Sr2Au2Bi3 intermetallic (C2/m) was studied in r²SCAN+rVV10, where its elastic constant (C44) equals 24.0 GPa, its elastic constant (C55) equals 18.0 GPa, its elastic constant (C66) equals 31.1 GPa, its elastic constant (C15) equals 1.1 GPa, its elastic constant (C25) equals 0.0 GPa and its elastic constant (C35) equals 6.9 GPa.